First-principles data

* lithium orthogermanate (space group Cmcm), iron substitutional on lithium, 8g (0.15, 0.27, 0.25): HSE (2+/1+) double donor level above the valence band 1.55 eV, (2+/1+) double donor level below the conduction band 4.64 eV, (1+/0) donor level above the valence band 4.87 eV, donor ionization energy (1+/0) 1.32 eV, acceptor ionization energy (0/1-) 5.76 eV, (0/1-) acceptor level below the conduction band 0.44 eV
* calcium silicon nitride (001) (space group Pbca), N-terminated, with CaSi, N, N, CaSi, N, N and CaSi beneath, from the bulk band edges: r²SCAN IP 4.64 eV